First-principles data

Compound & Symmetry & Functional & Remark & Enthalpy of mixing ΔH_mix from the Pmmm end members La4SbSe3 and La4SbS3 [meV/atom] \\
\hline
orthorhombic La4SbSeS2 & Pmmm & N12 & doubtful: it includes the strain energy of another functional's geometry & 20.99 \\